Simulation summary

- stishovite (SiO2) in P42/mnm, +2.4% shear strain between [001] and [100]: non-SCC DFTB (tight binding) total energy per atom referenced to zero strain 3.787 meV/atom, τ_shear 6.753 GPa